Calculated properties

| Crystal | Symmetry | Method | Electron-phonon resistivity at 300 K [μΩ-cm] |
|---|---|---|---|
| Zr5Li | P4/mmm, #123 | PBEsol | 77.0 |